1. polar orthorhombic (Pca21) ZrO2 with Ca on 3.12% of the cation sites and Mo on 3.12% of the cation sites, stress-free, one quasi-random Zr30CaMoO64 cell, uniform polarization reversal with oxygen crossing the cation planes, through Pbcm: LDA (remark: not checked against measurements) switching barrier 127.0 meV per formula unit, energy of the reversed state relative to the start, with the dopants left in place 0.2 meV per formula unit, spontaneous polarization (half the charge switched along c) 66.5 μC/cm²
2. bare anatase TiO2(101), C atom (in C2H6N; bonded to 3 H and N; one of 2 alike) of the adsorbed product of the step Hf(NMe2)4 → Hf(NMe2)3* + NMe2*, coverage 0.86 per nm²: r²SCAN+rVV10 (remark: the product may have lower forms) shortest bond length C-H 1.09 Å, longest bond length C-H 1.10 Å, bond length C-N 1.46 Å, height above the adsorbate-free surface's top heavy atom 2.2 Å
3. non-crystalline In–Ga–Zn oxide with [In]:[Ga]:[Zn] = 1:3:6, Zn atom (neighbours O at 1.96, 2.03, 2.21 and 2.27 Å; H at 1.63 Å; nearest metal Ga at 3.06 Å; 1.63 Å from the defect) at interstitial H (charge -1; as H on metal; nearest metals Zn at 1.6 Å, Zn at 1.7 Å, Ga at 2.3 Å, Zn at 2.8 Å and In at 3.1 Å): HSE06 ΔSCF on r²SCAN geometries (remark: not checked against measurements; a learned potential made the glass; usually not the lowest form at this charge; without the cell's charged background, about 0.2 eV higher per unit of positive charge) core-level Zn 2p binding-energy shift (relative to its element's mean in the defect-free film) 0.00 eV
4. half-Heusler MgCuSb, r2SCAN structure: PBEsol + Boltzmann transport with a constant mean free path (remark: the same calculation in r2SCAN missed its lab check) ordinary weak-field Hall coefficient at 295 K (negative if electron-like) 1.96 ×10⁻¹⁰ m³/C
5. one Fe atom on defect-free freestanding single-layer 1T-HfS₂: HSE06+rVV10 on r²SCAN+rVV10 geometries (remark: the same calculation in r2SCAN+rVV10 missed its lab check) binding energy (at its deepest site, against the free atom, positive if bound) 2.69 eV
6. the reaction CHCHCHCHCH* → CHCHCCHCH* + H* on Si-terminated NiSi2(111): rev-vdW-DF2 C-H distance in the transition state (breaking bond) 1.62 Å, magnitude of the transition state's imaginary frequency (rigid slab) 709 cm-1, net Bader charge on the adsorbate in the transition state -2.29 e, zero-point correction to the forward barrier -0.20 eV
7. nitrogen-doped polar orthorhombic HfO₂ (space group Pca2_1), N on 6.25% of anion sites, compensating V_O on 3.12% of O sites, stress-free, Hf32O58N4 cell, uniform polarization reversal through the tetragonal structure: r²SCAN+rVV10 (remark: this method missed its lab check; the tetragonal structure is distorted; real films switch at far lower fields) intrinsic coercive field from the path's steepest slope (forward) 11.1 MV/cm, intrinsic coercive field from the path's steepest slope (backward) 7.8 MV/cm
8. 4H-silicon carbide, defect pair of a F dopant on a C site and a Si vacancy, 4H polytype, charge 0, spin 1/2, on the hexagonal site of C and the quasi-cubic site of Si, about C1 symmetry, nucleus: Si with 4 C at 1.83 to 1.90 Å, 1.83 Å from the atom with the most spin, the 2nd highest in isotropic coupling's size of 3 such: PBEsol on HSE06 geometries (remark: the isotropic part lacks core polarization) isotropic ²⁹Si hyperfine coupling a 19.2 MHz, axial ²⁹Si hyperfine coupling b (A∥ = a + 2b) 0.23 MHz